Simulation summary

| compound | symmetry | functional | shear modulus [GPa] | Young's modulus [GPa] | Poisson ratio | density [g/cm³] | hydrostatic bulk modulus [GPa] | universal anisotropy index |
|---|---|---|---|---|---|---|---|---|
| triclinic Ca4Mn3SbO12 | P-1 | r2SCAN+U | 88.9 | 228 | 0.28 | 4.83 | 176 | 0.18 |
| cubic Y4IrAl | F-43m | r²SCAN | 31.4 | 81.8 | 0.30 | 6.16 | 69.6 | 0.10 |